Simulation summary

Cu₂CdCl₄ (space group I4̄2m) was studied in HSE06 hybrid DFT, where its calculated band gap equals 2.5 eV.
Within HSE06+D3(BJ), TaOBr2I (space group C2/m) is found to have a calculated band gap of 2.3 eV.
Within HISS, Mg₅S₃Te₂ (space group Immm) is found to have a calculated band gap of 1.4 eV.
Within DFT (PBEsol), Pt₇AlGe₂ (space group I4/mmm) is found to have a calculated band gap of 0.0 eV.